Simulation summary

Formula; Symmetry; System; Theory; Remark; Result
YPd3Ga4; No. 123; -; SG4; -; density of states within about 0.4 eV of the Fermi level 0.478 states/eV per atom
LaPtSb; No. 186; neutral vacancy on the lanthanum sublattice (V_La), 24-atom cell; PBEsol; -; density of states within about 0.4 eV of the Fermi level 0.510 states/eV per atom
Mg4IrPtAl2; P-6m2; Ag substituting for Pt, 1 in 4; HSE06; -; density of states within about 0.4 eV of the Fermi level 0.340 states/eV per atom
Pt2Si; No. 157; -; HSE12; -; density of states within about 0.4 eV of the Fermi level 0.147 states/eV per atom
MgYO4; No. 8; -; PBEsol; doubtful: the average over energy may be far from the value at the Fermi level itself, and can even change the other way; density of states within about 0.4 eV of the Fermi level 0.654 states/eV per atom
NbIr2Rh; No. 123; tantalum on the niobium site (Ta_Nb), 25% Ta; optB88-vdW; doubtful: the k-mesh, or the interpolation on it, may be too coarse; density of states within about 0.4 eV of the Fermi level 0.492 states/eV per atom
Hf2CrN3; No. 71; neutral interstitial hydrogen atom (H_i), 30-atom cell; PBEsol; -; "density of states within about 0.4 eV of the Fermi level 0.319 states/eV per atom; spin polarisation near the Fermi level -13.05 %; net spin moment of the cell 11.4 μB; largest spin moment on one atom 2.228 μB"
La3IrPd2Sn3; P-62m; -; r2SCAN; -; density of states within about 0.4 eV of the Fermi level 0.427 states/eV per atom
Ru2NiB2; No. 127; neutral interstitial hydrogen atom (H_i), 40-atom cell; HSE06; -; density of states within about 0.4 eV of the Fermi level 0.412 states/eV per atom
SrTi4O8; R-3m; -; r2SCAN; -; density of states within about 0.4 eV of the Fermi level 0.587 states/eV per atom
NbW3CoNi3Ge4; Pm; -; LDA; -; density of states within about 0.4 eV of the Fermi level 0.560 states/eV per atom
Pt2PdSi4; No. 166; neutral interstitial nitrogen atom (N_i), 28-atom cell; r2SCAN; -; density of states within about 0.4 eV of the Fermi level 0.306 states/eV per atom
Sc2CuSe; No. 11; sulfur on the selenium site (S_Se), 1 in 8; BEEF-vdW; -; density of states within about 0.4 eV of the Fermi level 0.748 states/eV per atom
B11 TiAg; No. 129; tungsten on the silver site (W_Ag), 1 in 16; PBEsol; -; density of states within about 0.4 eV of the Fermi level 0.650 states/eV per atom
Ag2CuInS4; I-4; -; r2SCAN-L; -; density of states within about 0.4 eV of the Fermi level 0.660 states/eV per atom
Ru2CoPtAl4; Cmmm; neutral Pt-on-Ru antisite, 32-atom cell; r2SCAN+rVV10; -; "density of states within about 0.4 eV of the Fermi level 0.266 states/eV per atom; spin polarisation near the Fermi level 5.11 %; net spin moment of the cell 2.287 μB; largest spin moment on one atom 1.038 μB"
TiMo3Se7Te; P1; neutral O interstitial, 24-atom cell; rVV10; doubtful: the average over energy may be far from the value at the Fermi level itself, and can even change the other way; density of states within about 0.4 eV of the Fermi level 0.209 states/eV per atom
CaBSi; No. 187; carbon on the boron site (C_B), 12.5% C; HSE06; -; density of states within about 0.4 eV of the Fermi level 0.271 states/eV per atom
Ti2Mo2AlC3; No. 156; nitrogen on the carbon site (N_C) (site 6 of 6), 16.7% N; HSE06; -; density of states within about 0.4 eV of the Fermi level 0.344 states/eV per atom
TiCr2O6; No. 162; -; EV93; -; "density of states within about 0.4 eV of the Fermi level 0.445 states/eV per atom; spin polarisation near the Fermi level 100 %; largest spin moment on one atom 2.051 μB"
AgCuS6; No. 2; -; r2SCAN+D3(BJ); -; density of states within about 0.4 eV of the Fermi level 0.285 states/eV per atom
Ru2PtCuAl2; No. 123; -; HSE06; -; density of states within about 0.4 eV of the Fermi level 0.646 states/eV per atom
BaAg3In4; No. 123; aluminum on the indium site (Al_In), 6.25% Al; PBEsol; -; density of states within about 0.4 eV of the Fermi level 0.432 states/eV per atom
rocksalt PuSe; -; tungsten on the plutonium site (W_Pu), 1 in 16; LDA; -; "density of states within about 0.4 eV of the Fermi level 2.893 states/eV per atom; spin polarisation near the Fermi level 87.53 %; net spin moment of the cell 82.92 μB; largest spin moment on one atom 5.014 μB"
Sc6IrAg5; No. 71; -; r2SCAN+SOC; -; density of states within about 0.4 eV of the Fermi level 0.727 states/eV per atom
SrRh6Ge3Si; P-6m2; neutral Ge vacancy, 33-atom cell; PBEsol; -; density of states within about 0.4 eV of the Fermi level 0.538 states/eV per atom
NiAsS; P213; -; LDA; -; density of states within about 0.4 eV of the Fermi level 0.508 states/eV per atom
Ca2TiNi3As4; No. 21; -; HSEsol; doubtful: the average over energy may be far from the value at the Fermi level itself, and can even change the other way; density of states within about 0.4 eV of the Fermi level 0.331 states/eV per atom
NiCoAl5; No. 123; -; HSE06; -; density of states within about 0.4 eV of the Fermi level 0.207 states/eV per atom
Ti6Ni7; No. 166; neutral vacancy on the titanium sublattice (V_Ti) (15-fold site), 52-atom cell; HSE06; -; density of states within about 0.4 eV of the Fermi level 0.667 states/eV per atom
Hf3Rh2NiInAl2; No. 8; neutral vacancy on the hafnium sublattice (V_Hf) (site 2 of 2), 27-atom cell; PBEsol; -; density of states within about 0.4 eV of the Fermi level 0.587 states/eV per atom
A15 Mo3Ge; No. 223; -; PBEsol; -; density of states within about 0.4 eV of the Fermi level 0.508 states/eV per atom